DFT results

MoO2I2(ads) on hex. MoSi2(10-11) (Si-term.) / detailed balance with unit sticking on rev-vdW-DF2 (remark: this method missed its lab check on binding energies) / log10 of the desorption rate constant in s⁻¹ (200 °C) -19.0 / log10 of the desorption rate constant in s⁻¹ (300 °C) -12.5 / log10 of the desorption rate constant in s⁻¹ (400 °C) -7.9
NO/Ni(111) / detailed balance with unit sticking on rev-vdW-DF2 (remark: this method missed its lab check on binding energies) / log10 of the desorption rate constant in s⁻¹ (200 °C) -10.9 / log10 of the desorption rate constant in s⁻¹ (300 °C) -6.1 / log10 of the desorption rate constant in s⁻¹ (400 °C) -2.7
cyclic C(CHCH2)CHCHCHCHCH adsorbed on the Mo(110) surface / detailed balance with unit sticking on optB88-vdW//rev-vdW-DF2 (remark: the same calculation in rev-vdW-DF2 missed its lab check on binding energies) / log10 of the desorption rate constant in s⁻¹ (200 °C) -20.8 / log10 of the desorption rate constant in s⁻¹ (300 °C) -13.7 / log10 of the desorption rate constant in s⁻¹ (400 °C) -8.7
CH3I/Ru(0001) / detailed balance with unit sticking on r2SCAN+rVV10//rev-vdW-DF2 (remark: the same calculation in rev-vdW-DF2 missed its lab check on binding energies) / log10 of the desorption rate constant in s⁻¹ (200 °C) -0.1 / log10 of the desorption rate constant in s⁻¹ (300 °C) 2.5 / log10 of the desorption rate constant in s⁻¹ (400 °C) 4.3
CH3F adsorbed on NiAl(110) exposing both Al and Ni atoms / detailed balance with unit sticking on optB88-vdW//rev-vdW-DF2 (remark: the same calculation in rev-vdW-DF2 missed its lab check on binding energies) / log10 of the desorption rate constant in s⁻¹ (200 °C) 11.9 / log10 of the desorption rate constant in s⁻¹ (300 °C) 12.2 / log10 of the desorption rate constant in s⁻¹ (400 °C) 12.4
CH3CH(CH3)CH(CH3)CH3 on the Al-terminated (100) surface of RuAl / detailed balance with unit sticking on r2SCAN+rVV10//rev-vdW-DF2 (remark: the same calculation in rev-vdW-DF2 missed its lab check on binding energies) / log10 of the desorption rate constant in s⁻¹ (200 °C) 10.7 / log10 of the desorption rate constant in s⁻¹ (300 °C) 11.5 / log10 of the desorption rate constant in s⁻¹ (400 °C) 12.1
CH4* on Si-terminated t-WSi2(112) / detailed balance with unit sticking on rev-vdW-DF2 (remark: this method missed its lab check on binding energies) / log10 of the desorption rate constant in s⁻¹ (200 °C) 11.2 / log10 of the desorption rate constant in s⁻¹ (300 °C) 11.3 / log10 of the desorption rate constant in s⁻¹ (400 °C) 11.3
SiCl2/W(110) / detailed balance with unit sticking on RPBE//rev-vdW-DF2 (remark: the same calculation in rev-vdW-DF2 missed its lab check on binding energies; some starts fell apart, so it may be short-lived) / log10 of the desorption rate constant in s⁻¹ (200 °C) -4.9 / log10 of the desorption rate constant in s⁻¹ (300 °C) -1.1 / log10 of the desorption rate constant in s⁻¹ (400 °C) 1.5
HfCl4/HfSi(210) (Si termination, lattice parameters b < c < a) / detailed balance with unit sticking on optB88-vdW//rev-vdW-DF2 (remark: the same calculation in rev-vdW-DF2 missed its lab check on binding energies) / log10 of the desorption rate constant in s⁻¹ (200 °C) -10.5 / log10 of the desorption rate constant in s⁻¹ (300 °C) -5.6 / log10 of the desorption rate constant in s⁻¹ (400 °C) -2.3
cyclo[CH2CH2CH2CH2CH2] adsorbed on Si-terminated TiSi(210) (axes b < c < a) / detailed balance with unit sticking on optB88-vdW//rev-vdW-DF2 (remark: the same calculation in rev-vdW-DF2 missed its lab check on binding energies) / log10 of the desorption rate constant in s⁻¹ (200 °C) 9.6 / log10 of the desorption rate constant in s⁻¹ (300 °C) 10.7 / log10 of the desorption rate constant in s⁻¹ (400 °C) 11.4
SiO adsorbed on CoSi(100) exposing both Co and Si atoms / detailed balance with unit sticking on RPBE//rev-vdW-DF2 (remark: the same calculation in rev-vdW-DF2 missed its lab check on binding energies) / log10 of the desorption rate constant in s⁻¹ (200 °C) -3.6 / log10 of the desorption rate constant in s⁻¹ (300 °C) -0.1 / log10 of the desorption rate constant in s⁻¹ (400 °C) 2.3
C2H2 adsorbed on Sc/Si-terminated ScSi(010) (axes c < a < b) / detailed balance with unit sticking on RPBE//rev-vdW-DF2 (remark: the same calculation in rev-vdW-DF2 missed its lab check on binding energies; the program warned about an electronic state) / log10 of the desorption rate constant in s⁻¹ (200 °C) 2.6 / log10 of the desorption rate constant in s⁻¹ (300 °C) 5.1 / log10 of the desorption rate constant in s⁻¹ (400 °C) 6.9
AlH(CH3)I on the Al-terminated (110) surface of Al3Ta / detailed balance with unit sticking on rev-vdW-DF2 (remark: this method missed its lab check on binding energies) / log10 of the desorption rate constant in s⁻¹ (200 °C) -4.2 / log10 of the desorption rate constant in s⁻¹ (300 °C) -0.4 / log10 of the desorption rate constant in s⁻¹ (400 °C) 2.2
CH2CCH2 adsorbed on Mo/N-terminated β-Mo2N(001) / detailed balance with unit sticking on RPBE//rev-vdW-DF2 (remark: the same calculation in rev-vdW-DF2 missed its lab check on binding energies) / log10 of the desorption rate constant in s⁻¹ (200 °C) -0.8 / log10 of the desorption rate constant in s⁻¹ (300 °C) 2.5 / log10 of the desorption rate constant in s⁻¹ (400 °C) 4.8
AlHCl2 adsorbed on Co(0001) / detailed balance with unit sticking on r2SCAN+rVV10//rev-vdW-DF2 (remark: the same calculation in rev-vdW-DF2 missed its lab check on binding energies; a bond is so stretched that an adsorbate may be little more than its pieces; some starts fell apart, so it may be short-lived) / log10 of the desorption rate constant in s⁻¹ (200 °C) -5.1 / log10 of the desorption rate constant in s⁻¹ (300 °C) -1.4 / log10 of the desorption rate constant in s⁻¹ (400 °C) 1.1
HCHO adsorbed on Al3Sc(111) exposing both Al and Sc atoms / detailed balance with unit sticking on rev-vdW-DF2 (remark: this method missed its lab check on binding energies) / log10 of the desorption rate constant in s⁻¹ (200 °C) -5.3 / log10 of the desorption rate constant in s⁻¹ (300 °C) -1.4 / log10 of the desorption rate constant in s⁻¹ (400 °C) 1.3
Rh(CH2CHCH2)(CO)2/Rh(211) / detailed balance with unit sticking on optB88-vdW//rev-vdW-DF2 (remark: the same calculation in rev-vdW-DF2 missed its lab check on binding energies) / log10 of the desorption rate constant in s⁻¹ (200 °C) -25.9 / log10 of the desorption rate constant in s⁻¹ (300 °C) -18.2 / log10 of the desorption rate constant in s⁻¹ (400 °C) -12.8
N2 adsorbed on TiN(100) exposing both N and Ti atoms / detailed balance with unit sticking on r2SCAN+rVV10//rev-vdW-DF2 (remark: the same calculation in rev-vdW-DF2 missed its lab check on binding energies) / log10 of the desorption rate constant in s⁻¹ (200 °C) 9.7 / log10 of the desorption rate constant in s⁻¹ (300 °C) 10.6 / log10 of the desorption rate constant in s⁻¹ (400 °C) 11.1
TaCl5 on the Si-terminated (10-12) surface of TaSi2 / detailed balance with unit sticking on optB88-vdW//rev-vdW-DF2 (remark: the same calculation in rev-vdW-DF2 missed its lab check on binding energies) / log10 of the desorption rate constant in s⁻¹ (200 °C) 1.6 / log10 of the desorption rate constant in s⁻¹ (300 °C) 4.4 / log10 of the desorption rate constant in s⁻¹ (400 °C) 6.4
CH3Cl adsorbed on the (131) surface of C54-phase TiSi2 with mixed Si/Ti termination (lattice parameters a < b < c) / detailed balance with unit sticking on RPBE//rev-vdW-DF2 (remark: the same calculation in rev-vdW-DF2 missed its lab check on binding energies) / log10 of the desorption rate constant in s⁻¹ (200 °C) 12.0 / log10 of the desorption rate constant in s⁻¹ (300 °C) 12.5 / log10 of the desorption rate constant in s⁻¹ (400 °C) 12.8
cyclic C(CH2)CHCHCHCH adsorbed on the Ir(111) surface / detailed balance with unit sticking on rev-vdW-DF2 (remark: this method missed its lab check on binding energies) / log10 of the desorption rate constant in s⁻¹ (200 °C) -20.2 / log10 of the desorption rate constant in s⁻¹ (300 °C) -13.3 / log10 of the desorption rate constant in s⁻¹ (400 °C) -8.6
SiF4 adsorbed on Co/Si-terminated CoSi2(110) / detailed balance with unit sticking on r2SCAN+rVV10//rev-vdW-DF2 (remark: the same calculation in rev-vdW-DF2 missed its lab check on binding energies) / log10 of the desorption rate constant in s⁻¹ (200 °C) 12.1 / log10 of the desorption rate constant in s⁻¹ (300 °C) 12.4 / log10 of the desorption rate constant in s⁻¹ (400 °C) 12.7
Al(CH2CHCH2)I2 adsorbed on Al/Ir-terminated IrAl(110) / detailed balance with unit sticking on rev-vdW-DF2 (remark: this method missed its lab check on binding energies) / log10 of the desorption rate constant in s⁻¹ (200 °C) -19.3 / log10 of the desorption rate constant in s⁻¹ (300 °C) -12.6 / log10 of the desorption rate constant in s⁻¹ (400 °C) -7.9
Al(CH3CH(CH2)CH3)2(hfac) adsorbed on Al-terminated θ-CuAl2(001), hfac: hexafluoroacetylacetonate / detailed balance with unit sticking on rev-vdW-DF2 (remark: this method missed its lab check on binding energies) / log10 of the desorption rate constant in s⁻¹ (200 °C) -8.0 / log10 of the desorption rate constant in s⁻¹ (300 °C) -3.0 / log10 of the desorption rate constant in s⁻¹ (400 °C) 0.5